Simulation summary

Within r2SCAN+rVV10, a-Te$_{51}$Si$_{23}$Sb$_{21}$Ag$_{5}$ (remark: a learned potential made the glass; this method failed its lab check; its conductivities tend to be low) is found to have a 100 K thermal conductivity by the Allen-Feldman (AF) method of 0.119 W/mK, a 150 K thermal conductivity by the Allen-Feldman (AF) method of 0.123 W/mK, a 200 K thermal conductivity by the Allen-Feldman (AF) method of 0.125 W/mK, a 250 K thermal conductivity by the Allen-Feldman (AF) method of 0.126 W/mK, a 400 K thermal conductivity by the Allen-Feldman (AF) method of 0.127 W/mK and a 500 K thermal conductivity by the Allen-Feldman (AF) method of 0.127 W/mK.